Compound	Symmetry	Theory	Result	expt.
LaBiMg6O9	P21/m	r²SCAN	density 5.28 g/cm³; signed distance to the hull of all other phases (positive above) 90 meV/atom; cohesive energy (E_coh) 5.23 eV/atom	-
GaAl2As3	Cmc21	r²SCAN+rVV10	density 4.26 g/cm³; signed distance to the hull of all other phases (positive above) 12 meV/atom; cohesive energy (E_coh) 3.82 eV/atom	-
Ta6C5Te	P-3m1	r²SCAN	density 13.98 g/cm³; cohesive energy (E_coh) 7.90 eV/atom; N(EF) 0.276 per eV per atom	-
Rb2Zn2ThSeS4	C2/m	r²SCAN	density 4.39 g/cm³; signed distance to the hull of all other phases (positive above) 54 meV/atom; cohesive energy (E_coh) 3.96 eV/atom	-
ScFe6Sn5Ge	P-6m2	r²SCAN	density 8.09 g/cm³; signed distance to the hull of all other phases (positive above) 60 meV/atom; cohesive energy (E_coh) 4.10 eV/atom; N(EF) 0.42 per eV per atom	-
Li2MgSn6B16N16Se14	P3	r²SCAN+rVV10	density 4.23 g/cm³; signed distance to the hull of all other phases (positive above) 30 meV/atom; cohesive energy (E_coh) 5.46 eV/atom	-
Na3Sc2V3O12	Ia-3d	r²SCAN+U	density 3.37 g/cm³; signed distance to the hull of all other phases (positive above) -47 meV/atom	-
Li7Zn4InSi4S16	P2	r²SCAN	density 2.68 g/cm³; signed distance to the hull of all other phases (positive above) 88 meV/atom; cohesive energy (E_coh) 3.70 eV/atom	-
LaIrO3	Pnma	r²SCAN	density 9.89 g/cm³; signed distance to the hull of all other phases (positive above) 75 meV/atom; cohesive energy (E_coh) 6.15 eV/atom	-
Mn2FeNiB4	P-1	r²SCAN	density 6.78 g/cm³; cohesive energy (E_coh) 5.41 eV/atom; N(EF) 0.246 per eV per atom	-
TiAuB	P-3m1	r²SCAN	density 10.85 g/cm³; cohesive energy (E_coh) 5.44 eV/atom; N(EF) 0.35 per eV per atom	-
TlCu5O3	P-3m1	r²SCAN+U+rVV10	density 6.91 g/cm³	-
NaY7C4	P-6m2	r²SCAN	density 4.05 g/cm³; signed distance to the hull of all other phases (positive above) 75 meV/atom; cohesive energy (E_coh) 5.35 eV/atom; N(EF) 0.42 per eV per atom	-
B7AsP6	R3	r²SCAN	density 3.34 g/cm³; signed distance to the hull of all other phases (positive above) 8 meV/atom; cohesive energy (E_coh) 5.18 eV/atom	-
molybdic oxide	P63cm	r²SCAN	density 3.91 g/cm³; signed distance to the hull of all other phases (positive above) 9 meV/atom; cohesive energy (E_coh) 5.60 eV/atom	MoO3 (molybdite, orthorhombic, Pnma): density = 4.692 g/cm³ (294 K); MoO3 (rhombic, Pnma): cohesive energy = 5.5367 eV per atom (0 K)
Tl23Hg(P2O7)6	P3	r²SCAN	density 7.46 g/cm³; signed distance to the hull of all other phases (positive above) 24 meV/atom; cohesive energy (E_coh) 4.43 eV/atom	-
NaGa2Hf2N5	P63mc	r²SCAN	density 8.01 g/cm³; signed distance to the hull of all other phases (positive above) 50 meV/atom; cohesive energy (E_coh) 5.55 eV/atom	-
ordered Ga0.25Al0.75P	Pmn21	r²SCAN+rVV10	density 2.80 g/cm³; signed distance to the hull of all other phases (positive above) 9 meV/atom; cohesive energy (E_coh) 4.23 eV/atom	-
NiInTe4	P2/m	r²SCAN+rVV10	density 7.29 g/cm³; signed distance to the hull of all other phases (positive above) 98 meV/atom; cohesive energy (E_coh) 3.13 eV/atom; N(EF) 0.42 per eV per atom	-
KNbTeO6	Ima2	r²SCAN	density 4.31 g/cm³; signed distance to the hull of all other phases (positive above) -63 meV/atom; cohesive energy (E_coh) 4.99 eV/atom	-
MoGaB	Cmcm	r²SCAN	density 8.41 g/cm³; cohesive energy (E_coh) 5.19 eV/atom; N(EF) 0.23 per eV per atom	-
MnVO4	C2/c	r²SCAN+U	density 3.86 g/cm³; signed distance to the hull of all other phases (positive above) 0 meV/atom	-
MgAl2HfN4	R-3m	r²SCAN	density 5.87 g/cm³; signed distance to the hull of all other phases (positive above) 171 meV/atom; cohesive energy (E_coh) 5.79 eV/atom	-
vanadium diantimonide	I4/mcm	r²SCAN	density 7.60 g/cm³; signed distance to the hull of all other phases (positive above) 98 meV/atom; cohesive energy (E_coh) 3.32 eV/atom; N(EF) 0.45 per eV per atom	-